DFT results

* C₆H₄BaN₂O₅ [#2]: r²SCAN+rVV10 bulk over shear modulus 2.82, longitudinal sound speed 3.92 km/s, transverse sound speed 1.92 km/s, mean sound speed 2.16 km/s, Debye temperature 286 K, minimum lattice thermal conductivity 0.86 W/(m K)
* La₅S₇ [#12]: r²SCAN+rVV10 elastic constant (C11) 111 GPa, elastic constant (C12) 53.8 GPa, elastic constant (C13) 56.1 GPa, elastic constant (C22) 128 GPa, elastic constant (C23) 43.2 GPa, elastic constant (C33) 103 GPa
* NaVO(PO₄) [#62]: r²SCAN+U shifted to the HSE06 gap refractive index at long wavelengths 1.83, electronic permittivity 3.35, refractive index at 589 nm 1.87, birefringence at long wavelengths 0.223, birefringence at 589 nm 0.249, Abbe number 28
* NdRh₄B₄ [#137]: r²SCAN resistivity times mean free path along worst axis 22.8 ×10⁻¹⁶ Ω m²